First-principles data

palladium diffusing along a symmetric Σ3 (111)[11̄0] tilt boundary in FCC copper / DFT-PBEsol (remark: the same calculation in r2SCAN missed its lab check) / energy of the substitutional Pd above the most stable state of Pd there 0.00 eV / energy of the pair of substitutional Pd and a vacancy on Cu sites above the most stable state of Pd there 1.24 eV